DFT results

We ran PET-OMat-S (machine-learned potential) on BaCaInZn [F-43m] and found that its mean atomic volume is 32.4 Å³/atom. When HfIr2Ga [I4/mmm] is calculated with r2SCAN+D3(BJ), the mean atomic volume is 15.4 Å³/atom. When Au2IrZn3Zr3 [P-62m] is calculated with r2SCAN+rVV10, the mean atomic volume is 17.3 Å³/atom. We ran PBEsol on CdWS4 [I41/a] (remark: doubtful: it relaxed to a cell whose proportions differ from the given one's by over 8%) and found that its mean atomic volume is 25.3 Å³/atom.